Computed values

Crystal & Symmetry & System & Method & Result \\
\hline
K2AgSbBr6 & Fm-3m & - & r2SCAN & lattice constant a 11.13 Å; density 3.793 g/cm³; mean distance to the nearest neighbour 3.011 Å \\
W2MoO9 & Cmmm & (001) in-plane biaxial strain of +1% & PBEsol & lattice constant a 7.481 Å; lattice constant b 12.93 Å; lattice constant c 3.798 Å; density 5.494 g/cm³; mean distance to the nearest neighbour 1.907 Å; shortest distance from O to its first shell of neighbours 1.899 Å \\
Ge2BiGaTe5 & P3m1 & - & rev-vdW-DF2 & lattice constant a 4.218 Å; lattice constant c 16.97 Å; density 6.742 g/cm³; mean distance to the nearest neighbour 2.943 Å; shortest distance from Ga to its first shell of neighbours 2.785 Å; longest distance from Ga to its first shell of neighbours 3.104 Å \\
Fe2Pt3Ni3 & P4mm & -1% biaxial strain in the (001) plane & PBEsol & lattice constant a 3.708 Å; lattice constant c 7.261 Å; density 14.52 g/cm³; mean distance to the nearest neighbour 2.521 Å; shortest distance from Ni to its first shell of neighbours 2.455 Å; longest distance from Ni to its first shell of neighbours 2.622 Å \\